Computed values

bulk diffusion of Zr in fcc Al was studied in PBEsol (remark: the same calculation in r2SCAN missed its lab check), where its migration energy of the Zr–vacancy pair on Al sites equals 1.29 eV.